Within DFT (PBE), WAsI (P-6m2) (on the lattice of WPI) is found to have a density of states N(E) averaged over approximately E$_{F}$ ± 0.2 eV of 0.710 states/eV per atom.
Within PET-OMat-S (machine-learned potential), Sr$_{3}$SiSe (P3m1, #156) (external pressure of 1 GPa) is found to have a volume of 33.7 Å³/atom.